FeCoSi (P-62m) by MS-PBEl => near-Fermi-level density of states (DOS, window half-width ≈ 0.4 eV) 0.547 states/eV per atom, spin polarization around the Fermi energy -50.86 %, maximum site-projected spin moment 2.322 Bohr magnetons
Co2PdSe4 (C2/m) by DFT-PBEsol => near-Fermi-level density of states (DOS, window half-width ≈ 0.4 eV) 0.667 states/eV per atom, VRH shear modulus G 34.54 GPa, Young's modulus (Voigt–Reuss–Hill average) 92.81 GPa, maximum zone-centre phonon frequency ω_max of the modelled cell 256.6 1/cm, mixing enthalpy with respect to C2/m Pd3Se4 and C2/m Co3Se4 -0.844 meV per atom, Hill-averaged Poisson ratio 0.344
Sr4Sn2Bi5 (P-1), neutral Sn vacancy, 33-atom cell by r²SCAN+SOC => near-Fermi-level density of states (DOS, window half-width ≈ 0.4 eV) 0.446 states/eV per atom
IrAl2 (P31m), Zn substituting for Al (13-fold site), 1 in 36 by r²SCAN+D3(BJ)+SOC => near-Fermi-level density of states (DOS, window half-width ≈ 0.4 eV) 0.246 states/eV per atom
WSi5C5N (P1), far pair by hybrid DFT (HSE06) => near-Fermi-level density of states (DOS, window half-width ≈ 0.4 eV) 0.321 states/eV per atom
MoFe3Ir12 (P4/mmm), substitutional Ni impurity at the Ir site (Ni_Ir) (site 4 of 5), 8.33% Ni by AM05 (remark: not the ground state) => near-Fermi-level density of states (DOS, window half-width ≈ 0.4 eV) 1.124 states/eV per atom, spin polarization around the Fermi energy 8.67 %, total spin moment m_s of the cell 9.452 Bohr magnetons, maximum site-projected spin moment 2.702 Bohr magnetons
Zr4AlAs (P4/mcc) by r²SCAN+SOC => near-Fermi-level density of states (DOS, window half-width ≈ 0.4 eV) 0.613 states/eV per atom
SrCa3Mg4 (P4/mmm) by hybrid DFT (HSE06) => near-Fermi-level density of states (DOS, window half-width ≈ 0.4 eV) 0.720 states/eV per atom
CrTiTaC3 (Cm), neutral missing Ta atom (v_Ta) (site 2 of 2), 24-atom cell by HSEsol => near-Fermi-level density of states (DOS, window half-width ≈ 0.4 eV) 0.233 states/eV per atom, spin polarization around the Fermi energy -14.40 %, total spin moment m_s of the cell 0.127 Bohr magnetons, maximum site-projected spin moment 1.756 Bohr magnetons
Ta3IrRh2 (P4/mmm) by DFT-PBEsol => near-Fermi-level density of states (DOS, window half-width ≈ 0.4 eV) 0.752 states/eV per atom
IrRu8 (C2/m) by DFT-PBEsol => near-Fermi-level density of states (DOS, window half-width ≈ 0.4 eV) 0.999 states/eV per atom
Zr3Sb4 (I4/mmm), substitutional Si impurity at the Sb site (Si_Sb) (next to 4 Sb and 6 Zr), 5% Si by DFT (LDA) => near-Fermi-level density of states (DOS, window half-width ≈ 0.4 eV) 0.555 states/eV per atom